{"compound": "Fe3Pt2", "space_group": "P-3m1", "method": "RPA@PBEsol", "remark": "doubtful: it includes the strain energy of another functional's geometry", "formation energy [eV per atom]": 0.03}
{"compound": "TaZn7", "space_group": "Fm-3m", "method": "PET-OMAD-S (machine-learned potential)", "formation energy [eV per atom]": 0.00}
{"compound": "VCu2", "space_group": "Cmcm", "method": "PBEsol", "formation energy [eV per atom]": 0.16}
{"compound": "Y2FeCoGe4", "space_group": "P1", "method": "SevenNet-0 (machine-learned potential)", "formation energy [eV per atom]": -0.60}
{"compound": "Sc2FeAl4Sn2", "space_group": "I4/mmm", "method": "revTPSS", "formation energy [eV per atom]": -0.47}
{"compound": "Zr3Te2", "space_group": "I4/mmm", "method": "r²SCAN+D3(BJ)", "formation energy [eV per atom]": -0.86}
{"compound": "AgGaSe2 (AGSe)", "space_group": "P42/m", "method": "PET-OMat-S (machine-learned potential)", "formation energy [eV per atom]": -0.41, "expt.": "AgGaSe2 (I-42d): formation enthalpy = -239.4 kJ/mol (298 K, EMF)"}
{"compound": "SrVMnP2", "space_group": "I-4m2", "method": "PBEsol", "remark": "doubtful", "formation energy [eV per atom]": -0.84}
{"compound": "Mn2N (dimanganese nitride)", "space_group": "P63/mmc", "method": "revTPSS", "formation energy [eV per atom]": -0.30}
{"compound": "AuNiS2", "space_group": "C2/c", "method": "optPBE-vdW", "remark": "doubtful: it includes the strain energy of another functional's geometry", "formation energy [eV per atom]": -0.29}
{"compound": "MgZr4N5", "space_group": "I4/m", "method": "PBEsol", "formation energy [eV per atom]": -1.78}
{"compound": "Cr3Pd", "space_group": "Pm-3n", "method": "rSCAN", "remark": "doubtful: it includes the strain energy of another functional's geometry", "formation energy [eV per atom]": 0.47}
{"compound": "WC-type zirconium monotelluride", "method": "PET-OMAD-S (machine-learned potential)", "formation energy [eV per atom]": -0.99}
{"compound": "MnFe14Si", "space_group": "Cmmm", "method": "SOGGA", "remark": "doubtful: it includes the strain energy of another functional's geometry", "formation energy [eV per atom]": -0.08}
{"compound": "Co3Si", "space_group": "Pm-3m", "method": "MACE-MPA-0 (machine-learned potential)", "formation energy [eV per atom]": -0.26}
{"compound": "ErScP2O8", "space_group": "I-4m2", "method": "SevenNet-0 (machine-learned potential)", "formation energy [eV per atom]": -3.01}
{"compound": "BeCd6S7", "space_group": "R3", "method": "PBEsol", "formation energy [eV per atom]": -0.69}
{"compound": "InB4P4Sb", "space_group": "Imm2", "method": "mBEEF", "remark": "doubtful: it includes the strain energy of another functional's geometry", "formation energy [eV per atom]": -0.01}
{"compound": "Cs4MgCdSn2", "space_group": "C2/m", "method": "r²SCAN+rVV10", "remark": "doubtful: it includes the strain energy of another functional's geometry", "formation energy [eV per atom]": -0.28}
{"compound": "Nb6AlGa", "space_group": "P-4m2", "method": "PBEsol", "formation energy [eV per atom]": -0.20}
{"compound": "Cs2RbInF6", "space_group": "Fm-3m", "method": "PET-MAD-S 1.6 (machine-learned potential)", "formation energy [eV per atom]": -3.02}
{"compound": "Sr2RhFeSi2", "space_group": "P-4m2", "method": "SevenNet-l3i5 (machine-learned potential)", "formation energy [eV per atom]": -0.58}
{"compound": "HfZrSn2As2", "space_group": "P4mm", "method": "PBEsol", "formation energy [eV per atom]": -0.55}
{"compound": "Ca2Zn4S5Te", "space_group": "P3", "method": "PBEsol", "formation energy [eV per atom]": -1.07}